| Crystal | Symmetry | Case | Theory | Remark | Result |
|---|---|---|---|---|---|
| Ti6Nb2Pd3Pt | I4mm | - | optB88-vdW | - | density of states within about 0.4 eV of the Fermi level 1.249 states/eV per atom |
| RhAl (rhodium aluminide) | P4/mmm | - | GGA-PBEsol | - | density of states within about 0.4 eV of the Fermi level 0.353 states/eV per atom; shear modulus (Hill average) 100.1 GPa; Young's modulus (Hill average) 259.6 GPa; highest zone-centre vibration of the computed cell 341.3 cm⁻¹; Poisson's ratio (Hill average) 0.297; longitudinal speed of sound in a polycrystal 6.495 km/s |
| Nb6Mo2WPt3 | Immm | - | rev-vdW-DF2 | doubtful: the cells may differ in a second way, such as a distortion that only some of them made, so their differences needn't come from the stated change | density of states within about 0.4 eV of the Fermi level 1.028 states/eV per atom |
| TiAl (titanium aluminide) | Pnma | - | AM05 | - | density of states within about 0.4 eV of the Fermi level 0.716 states/eV per atom |
| ZrCu4Ga | F-43m | - | r2SCAN+rVV10 | - | density of states within about 0.4 eV of the Fermi level 0.552 states/eV per atom |
| MgSnPbAs2 | Cm | - | GGA-PBEsol | - | density of states within about 0.4 eV of the Fermi level 0.275 states/eV per atom; highest zone-centre vibration of the computed cell 200.1 cm⁻¹; energy of mixing from MgSn2As2 and MgPb2As2 in the R-3m structure 5.026 meV/atom |
| Ca3YAl8 | P3m1 | - | OFR2 | - | density of states within about 0.4 eV of the Fermi level 0.512 states/eV per atom |
| Ru2CuPtO8 | Immm | - | GGA-PBEsol | - | density of states within about 0.4 eV of the Fermi level 0.638 states/eV per atom |
| ZrTiSi2 | Amm2 | - | GGA-PBEsol | doubtful: it relaxed to a cell whose proportions differ from the given one's by over 8% | density of states within about 0.4 eV of the Fermi level 0.411 states/eV per atom; highest zone-centre vibration of the computed cell 460.4 cm⁻¹; energy of mixing from ZrSi and TiSi in the Cmcm structure 39.94 meV/atom |
| Ti6Al3CN2 | Cm | - | r2SCAN+D3(BJ) | - | density of states within about 0.4 eV of the Fermi level 0.437 states/eV per atom; energy of mixing from Ti2AlN and Ti2AlC in the R3m structure -9.565 meV/atom |
| W2TiMoTe8 | P-6m2 | +1.5% axial strain in the [11-20] direction | OFR2 | - | density of states within about 0.4 eV of the Fermi level 0.248 states/eV per atom |
| ordered Mo0.5W0.5O2 | P-42_1m | - | r²SCAN | - | density of states within about 0.4 eV of the Fermi level 0.251 states/eV per atom |